EuSrTi2O6 (I-42m), under 2 GPa pressure | r2SCAN | electronic density of states near the Fermi level (within about 0.2 eV) 0.702 states/eV per atom | spin polarization near the Fermi level 83.02 % | maximum local spin moment 6.379 μB
Ba2SrGaO (P4/mmm) | r2SCAN | electronic density of states near the Fermi level (within about 0.2 eV) 0.688 states/eV per atom | GH 22.00 GPa | E_VRH 55.18 GPa | elastic constant C11 63.97 GPa | elastic constant C12 14.32 GPa | elastic constant C13 28.36 GPa
BC2V6 (R-3), ε_biax = -1% in the (0001) plane | LDA | electronic density of states near the Fermi level (within about 0.2 eV) 0.806 states/eV per atom
Hf8Ni (I4/mmm) | SOGGA | electronic density of states near the Fermi level (within about 0.2 eV) 1.505 states/eV per atom
WAl5 (R32) | LDA+SOC | electronic density of states near the Fermi level (within about 0.2 eV) 0.258 states/eV per atom
PtAl3 (P6_3/mmc) | r2SCAN (remark: doubtful) | electronic density of states near the Fermi level (within about 0.2 eV) 0.376 states/eV per atom
V3CrC4 (P4/mmm) | HSEsol | electronic density of states near the Fermi level (within about 0.2 eV) 0.434 states/eV per atom | GH 251.9 GPa | E_VRH 615.7 GPa | elastic constant C11 707.8 GPa | elastic constant C12 230.1 GPa | elastic constant C13 166.8 GPa
W6PtRh (P4/mmm), -1% uniaxial strain along [001] | MS0 | electronic density of states near the Fermi level (within about 0.2 eV) 0.852 states/eV per atom